DFT results

GFN1-xTB (tight binding) gives 15R-silicon carbide an electron effective mass of 0.55 electron masses. Measurements on SiC (R3m) find an electron mass of 1 m_e (15R).
PBE gives pre-perovskite lead titanate ((001) biaxial strain, ε = +0.75%) a calculated smallest direct gap of 2.412 eV.
PBEsol predicts that NbO₅Ta (Pm, monoclinic) (uniaxial [100] strain of +2%) (remark: doubtful) has a hole mass (harmonic mean over directions) of 2.044 m_e.
PBE gives Ag (silver) a mean Fermi velocity of 13.91 10⁵ m/s, a shear modulus (Hill average) of 27.66 GPa, a Young's modulus (Hill average) of 75.48 GPa, an elastic constant C11 of 112.5 GPa, an elastic constant C12 of 82.70 GPa and an elastic constant C44 of 41.84 GPa. When it is measured, the shear modulus is 30.3 GPa (fcc), the Young's modulus is 75.8 GPa (fcc, average), the C11 is 123 GPa, the C12 is 93 GPa (single crystal, 300 K) and the C44 is 43.7 GPa (single crystal, 293 K, isothermal).
PBE+D3(BJ)-ATM+SOC gives ScTa (P-3m1, trigonal) (using the TiTa cell parameters) a calculated band gap of 0.00 eV.
LDA predicts that Br2Cl3F3 (Cm) (-1.2% uniaxial strain along [010]) (remark: doubtful: it relaxed to a cell whose proportions differ from the given one's by over 8%) has a calculated smallest direct gap of 1.284 eV.
PBE gives SnZrGe2 (P-4m2) a density of 4.909 g/cm³, a mean distance to the nearest neighbour of 2.686 Å, a lattice constant a of 4.369 Å, a lattice constant c of 6.294 Å and a mean distance from the Zr site to its 4 nearest neighbours of 2.679 Å.
HSE06 gives Rb₂Te (rubidium telluride) (P6₃/mmc, hexagonal) (at p = 4.5 GPa) a calculated band gap of 3.04 eV. In the lab, Rb2Te (phase not stated) at ambient pressure shows a band gap of 3.3 eV.